Task: estimate the rev-vdW-DF2 result for orthorhombic GeS (+2.4% (100) biaxial strain, out-of-plane dimension fixed).
Answer: energy relative to the unstrained structure 6.915 meV/atom and ⟨σ_∥⟩ (tension positive) 2.211 GPa